First-principles data

O at a subsurface interstitial site of the Al/Ni-terminated NiAl(110) surface, 1.4 O atoms/nm², lowest-energy site 2.15–4.3 Å below the surface by RPBE on rescaled rev-vdW-DF2 geometries (remark: the same calculation in rev-vdW-DF2 missed its lab check on pure metals) -> oxygen absorption energy from H2O gas with release of H2 gas (positive = endothermic) 1.80 eV, relative energy vs. surface O 2.25 eV
gaseous 2,3-dimethyl-1,3-butadiene (dmbd), C atom (bonded to 3 C; one of 2 alike), free molecule by r2SCAN+rVV10 -> d_min(C–C) 1.34 angstrom, longest C–C bond 1.50 angstrom
bare Ru(0001), tetrakis(dimethylamido)titanium adsorbed on a full inhibitor layer of (dimethylamino)trimethylsilane (bound by SiMe3(NMe2) → SiC5H14N* + ½ H2; 1.9 per nm²), 1.57 nm² cell by r2SCAN+rVV10 -> interatomic distance of the closest molecule–inhibitor hydrogen–hydrogen pair 2.19 angstrom, vertical distance of the precursor's Ti above the undisturbed layer's highest heavy atom 2.7 angstrom, net charge of the adsorbed molecule by Bader charge analysis 0.01 e
amorphous indium gallium zinc oxide with an atomic ratio of In:Ga:Zn = 1:1:2, O atom (bonded to 4 In; 3.47 Å from the defect) at interstitial H (charge +1; as a hydroxyl; nearest metals Zn at 2.2 Å, Zn at 2.5 Å, Zn at 2.5 Å, In at 2.7 Å and Zn at 3.1 Å) by HSE06 on r2SCAN geometries (remark: such values missed their lab check; a learned potential made the glass) -> ¹⁷O quadrupole coupling constant (C_Q) 2.04 MHz
gaseous TaHCl3, name: trichlorohydridotantalum by ωB97M-V without VV10//ωB97X-D3(BJ) (remark: not checked against measurements) -> rotationally averaged electronic polarisability in the static limit 13.0 Å³
zinc-blende GeSi, substitutional Al impurity at the Si site, using elemental reference phases for the atomic chemical potentials by r2SCAN with HSE06 band edges (remark: not checked against measurements) -> formation energy with the Fermi level at midgap 0.15 eV, most stable charge state with the Fermi level at midgap -1 e
gas-phase ion-pair formation e⁻ + InH(OMe)2 → In(OMe)2⁺ + H⁻ + e⁻ by r2SCAN-D4//ωB97X-D3(BJ) (remark: not checked against measurements) -> thermodynamic energy threshold E_thr at 0 K 9.51 eV
electron-impact fragmentation of SiF2ClI gas into the cation SiF2Cl⁺ and the atomic anion I⁻ by r2SCAN-D4//ωB97X-D3(BJ) (remark: not checked against measurements) -> thermodynamic energy threshold E_thr at 0 K 8.88 eV
HfO2 in the tetragonal P42/nmc phase with 6.25% cerium substitution on the cation sublattice, on a (001) polar-phase template at -1% epitaxial strain, in its own energetically favored orientation, one Hf30Ce2O64 quasirandom configuration by r2SCAN+rVV10 -> mean BEC of Ce 5.35 e, mean BEC of Hf 5.31 e, mean BEC of O -2.66 e
amorphous In-Ga-Zn oxide (In:Ga:Zn = 1:3:2), Ga atom (bonded to 4 O at 1.81 to 1.88 Å), defect-free, quenched sample 5 by r2SCAN with semicore states (remark: such values missed their lab check; a learned potential made the glass) -> ⁷¹Ga quadrupolar coupling constant C_Q -20.4 MHz
reaction 3 Ir(acac)3(g) + 1/2 Si2Cl6(g) + 15 H2(g) → Ir3Si(s) + 9 CH3CHCH2(g) + 9 CH2CO(g) + 3 HCl(g) + 9 H2O(g), acac: acetylacetonate by ωB97M(2) with measured sublimation enthalpies and rev-vdW-DF2's formation energy of the solid (remark: the same calculation in ωB97M-V missed its lab check) -> enthalpy of reaction at 298 K 10.29 eV
α-AlF3(11-20) surface, reaction Al* + 3 F* + Ga(NMe2)3(g) → Al vacancy + AlF2(NMe2)(g) + GaF(NMe2)2(g) at a top Al atom (originally bonded to 5 F), 1.39 nm² surface cell by r2SCAN+rVV10 (remark: this method missed its lab check on which materials etch) -> overall reaction energy, normalized per atom removed 4.44 eV